Simulation summary

compound, space group, case, functional, result
BaPd₂Sn₂ intermetallic, "C2/m, no. 12", +0.8% uniaxial strain along [100], MACE-MPA-0 (machine-learned potential), energy relative to the unstrained structure 0.252 meV per atom; applied uniaxial stress (σ > 0 for tension) 0.384 GPa
MgZn₄S₃Se₂, "R3m, no. 160", +2.4% uniaxial strain along [1-100], r2SCAN meta-GGA, energy relative to the unstrained structure 3.125 meV per atom; applied uniaxial stress (σ > 0 for tension) 1.964 GPa
Ag3As11, Cm, +1% biaxial strain in the (001) plane, r2SCAN meta-GGA, energy relative to the unstrained structure 1.092 meV per atom
pyrite-type platinum pernitride, -, +1.5% uniaxial strain along [001], optB86b-vdW, energy relative to the unstrained structure 4.324 meV per atom; applied uniaxial stress (σ > 0 for tension) 9.948 GPa